| crystal | symmetry | system | theory | remark | DOS within ~0.2 eV of EF [states/eV per atom] |
|---|---|---|---|---|---|
| RbGaCuAs2 | P-4m2 | P = 8 GPa | rSCAN | doubtful | 0.183 |